We ran r2SCAN on an O atom (bonded to 2 In, 1 Ga and 1 Zn; 2.92 Å from the defect) at interstitial H (charge +1; as a hydroxyl; nearest metals In at 2.5 Å, In at 2.5 Å, Zn at 2.6 Å, In at 2.7 Å and In at 2.7 Å) in low-density a-InGaZnO4 (ρ = 4.75 g/cm³) (remark: not checked against measurements; a learned potential made the glass; without the cell's charged background, about 0.2 eV higher per unit of positive charge; with the core hole its sign may differ) and found that its initial-state O 1s binding-energy shift (relative to its element's mean in the defect-free film) is 0.22 eV and its initial-state O 1s binding-energy shift (relative to the same atom without the defect) is 0.25 eV.